First-principles data

With DFT (LDA), we obtain for S substituting for O (site 3 of 6) in MgCdZn4O6 [P3m1, No. 156] (sublattice concentration 1/18) an a of 3.276 angstrom, a unit cell dimension c of 16.07 angstrom, an average nearest-neighbor distance at the 4-coordinate dopant site of 2.269 angstrom and a change in cell volume per atom of 3.125 %.

With DFT-PBEsol, we obtain for a 2D sheet of copper monotelluride a mean density of states in a window of roughly ±0.4 eV centred on E_F of 0.324 states/eV per atom.

Calculations on the neutral Ga self-interstitial in ordered GaSb0.5As0.5 [Pmm2, No. 25] (24-atom cell, chemical potentials of the pure elements) with DFT-r2SCAN (remark: doubtful: it includes the strain energy of another functional's geometry) yield a formation energy E_f of 1.89 eV.

With DFT-PBEsol, we obtain for the (11-20) surface of HgCd2S2Se [P3m1, No. 156] (4.2 Å thick) a specific surface energy of 0.28 J/m².

With PET-OMat-S (machine-learned potential), we obtain for a neutral Cu interstitial in marcasite FeS2 [Pnnm] (24-atom cell, Fe-rich) a formation energy E_f of 2.96 eV.

With PW91, we obtain for the (0 0 1) surface of wolframite-type indium niobate (10.4 Å thick) a computed lowest direct band-gap energy E_dir of 2.389 eV.

With DFT-PBEsol, we obtain for the (10-10) surface of iron selenide [P63/mmc, No. 194] (12.9 Å thick) a mean density of states in a window of roughly ±0.2 eV centred on E_F of 1.116 states/eV per atom, a DOS spin polarization near E_F of -37.08 % and a largest atomic spin magnetic moment of 2.193 μB.

With WC, we obtain for the (11-20) surface of In2CTe [R3m, No. 160] (5.9 Å thick) (remark: doubtful: it includes the strain energy of another functional's geometry) a specific surface energy of 0.65 J/m².